DFT results

W_In defect near the interface between amorphous HfO2 and the amorphous In3GaZn2O8 beneath it (depth in a-In3GaZn2O8 = 6.6 Å, relative to interface 1) was studied in TASK (remark: one site in one model; one charge is only metastable; the glass itself may hold the carrier; the same calculation in HSE06 missed its lab check), where its (+3/+2) charge transition level above the VBM of amorphous In3GaZn2O8 equals 2.08 eV.